Ti₅S₈ (C2/m) by r2SCAN => ΔE_f -1.6 eV atom⁻¹
Gd₂Au₅Al₁₀Si₂(1 0 1) surface (I4/mmm), Al-terminated, with Au and Si beneath by r2SCAN => displacement of surface aluminum atoms away from the middle of the slab -0.40 angstrom
LiTa₃O₈ (C2/c), point defect Li_Ta, 8f site, fractional coordinates 0.24, 0.09, 0.75 by r2SCAN with HSE06 band edges => zero-phonon line energy E_ZPL for capture of an electron by the defect with charge +1 3.22 eV, d_FC (electron capture, initial charge state +1) 1.49 eV, average phonon energy ⟨ħω⟩ for electron trapping at a defect of charge +1 76 meV, lower bound on the HR factor for electron capture at charge +1 19.6, classical activation energy for non-radiative electron capture by a centre of charge +1 0.51 eV, peak photon energy emitted if electron capture by the +1 charge state is radiative 1.74 eV
SrZnSbF(1 0 1) surface (P4/nmm), Sr-terminated, with ZnF beneath, from the bulk band edges by HSE06 => E_vac − E_CBM 2.3 eV